NbMoAl2 [P4mm] | TM | electronic density of states near the Fermi level (within about 0.4 eV): 0.702 states/eV per atom | ΔE_mix vs. P4/nmm MoAl and P4/nmm NbAl: -1.035 meV per atom
BiCaBa2O6 [R-3] | AM05 | electronic density of states near the Fermi level (within about 0.4 eV): 0.814 states/eV per atom
Hf5Te4 [I4/m], Pt substituting for Hf (12-fold site), 10% Pt | rev-vdW-DF2 | electronic density of states near the Fermi level (within about 0.4 eV): 0.570 states/eV per atom
CuNiZr4 [P4/mcc] | r2SCAN meta-GGA | electronic density of states near the Fermi level (within about 0.4 eV): 1.114 states/eV per atom